Calculated properties

r2SCAN-D4//ωB97X-D3(BJ) run on gas-phase formation of WH2(O)F2 and AlH2F from WH(O)F3 and AlH3 via ligand exchange (remark: not checked against measurements) finished: enthalpy of reaction at 298 K = -58.7 kJ mol⁻¹
ωB97M-V//ωB97X-D3(BJ) run on gas-phase ligand exchange MoH2(EtCp)2 + AlCl3 → MoH(EtCp)2Cl + AlHCl2 (remark: not checked against measurements) finished: enthalpy of reaction at 298 K = 78.3 kJ mol⁻¹, Gibbs free energy change for the reaction at 100 °C and 1 bar = 77.6 kJ mol⁻¹, Gibbs free energy change for the reaction at 200 °C and 1 bar = 77.4 kJ mol⁻¹, Gibbs free energy change for the reaction at 300 °C and 1 bar = 77.2 kJ mol⁻¹, Gibbs free energy change for the reaction at 400 °C and 1 bar = 77.1 kJ mol⁻¹
CCSD(T)//ωB97X-D3(BJ) run on the gas-phase abstraction Cu(Me-amd) + CH3 → Cu(CH3NC(CH3)NCH2) + CH4, Me-amd: N,N'-dimethylacetamidinate (remark: the same calculation in ωB97M-V missed its lab check on transition metals' reaction enthalpies) finished: enthalpy of reaction at 298 K = -103.7 kJ mol⁻¹
PBE0-D3(BJ)//ωB97X-D3(BJ) run on the gas-phase insertion RuCl4 + SiF2 → Ru(SiClF2)Cl3 (remark: the same calculation in ωB97M-V missed its lab check on transition metals' reaction enthalpies; a ground state's spin is unsure) finished: enthalpy of reaction at 298 K = -283.2 kJ mol⁻¹
r2SCAN-D4//ωB97X-D3(BJ) run on reaction of MoHF5 with H2 to form MoH2F4 and HF in the gas phase (remark: the same calculation in ωB97M-V missed its lab check on transition metals' reaction enthalpies; a species has a lower, rearranged form) finished: enthalpy of reaction at 298 K = 71.5 kJ mol⁻¹
PW6B95-D3(BJ)//ωB97X-D3(BJ) run on reaction of W(NH2)3Br2 with NH3 to form W(NH2)4Br and HBr in the gas phase (remark: the same calculation in ωB97M-V missed its lab check on transition metals' reaction enthalpies; strong spin-orbit coupling is left out) finished: enthalpy of reaction at 298 K = 71.3 kJ mol⁻¹
PW6B95-D3(BJ)//ωB97X-D3(BJ) (ωB97X-V for some structures) run on gas-phase oxidative addition Ru(cymene) + HBr → RuH(cymene)Br, cymene: p-cymene (remark: the same calculation in ωB97M-V missed its lab check on transition metals' reaction enthalpies) finished: enthalpy of reaction at 298 K = -260.8 kJ mol⁻¹
ωB97M-V//ωB97X-D3(BJ) run on gas-phase protonolysis of CpTa(CO)4 by HI, giving TaI(CO)4 and CpH (remark: this method missed its lab check on transition metals' reaction enthalpies) finished: enthalpy of reaction at 298 K = 98.5 kJ mol⁻¹, Gibbs free energy change for the reaction at 100 °C and 1 bar = 90.3 kJ mol⁻¹, Gibbs free energy change for the reaction at 200 °C and 1 bar = 88.0 kJ mol⁻¹, Gibbs free energy change for the reaction at 300 °C and 1 bar = 85.9 kJ mol⁻¹, Gibbs free energy change for the reaction at 400 °C and 1 bar = 83.8 kJ mol⁻¹